Calculated properties

## Ru4PtAl5 (P4/mmm)
WC results
remark: doubtful: it includes the strain energy of another functional's geometry
E_f: -0.73 eV per atom

## PNO (Cc), +3% equibiaxial strain in (001), other strain components zero
DFT-r2SCAN results
average nearest-neighbor distance: 1.570 Å
shortest N–neighbor distance in the first coordination shell: 1.554 Å
longest N–X distance (X = first-shell neighbor): 1.556 Å

## Ag₂CdSiS₂Se₂ (Fmm2)
optB86b-vdW results
remark: doubtful: it includes the strain energy of another functional's geometry
E_f: -0.40 eV per atom

## Cd₂GeSiAs₂P₂ (C2)
DFT-r2SCAN results
directionally averaged hole effective mass (harmonic mean): 0.197 m_e
maximum zone-centre phonon frequency ω_max of the modelled cell: 449.4 cm^-1
mixing energy relative to Cd₂GeSiP₄ and Cd₂GeSiAs₄ in the I-4 structure: 6.017 meV per atom

## Zr₄Au₃In (P4/mmm)
DFT-r2SCAN results
D(E) averaged from about 0.2 eV below to about 0.2 eV above EF: 0.964 states/eV per atom

## GaAlAsSb (Pmm2), external pressure of 1.5 GPa
DFT (LDA) results
V/N: 24.5 Å3/atom

## Sr2MnCdO2Se2 (Cm), on the lattice of Sr2MnZnO2Se2
PBEsol+DMFT results
maximum PM-phase persistent d-shell moment: 4.756 μB
maximum equal-time d-shell moment: 4.782 μB

## CuBS2 (I-42d), +1.5% uniaxial strain along [001]
PET-MAD-S 1.6+D3(BJ) (machine-learned potential) results
V/N: 14.0 Å3/atom

## Na2CuAsSe4 (I-42m)
DFT-r2SCAN results
remark: doubtful
electron band mass: 0.40 m_e

## Cd₂AgZn (Pm)
DFT-PBEsol results
V/N: 17.9 Å3/atom

## BaAuSi₂Ge (I4mm)
DFT-PBEsol results
D(E) averaged from about 0.2 eV below to about 0.2 eV above EF: 0.234 states/eV per atom
Hill shear modulus: 44.69 GPa
modulus of elasticity (Hill average): 112.8 GPa
c11: 127.5 GPa
c12: 70.97 GPa
c13: 47.25 GPa

## InGa4As2Sb3 (R3m), -1.5% uniaxial strain along [0001]
DFT-r2SCAN results
lowest zone-centre optic mode frequency (negative when imaginary): 33.74 cm^-1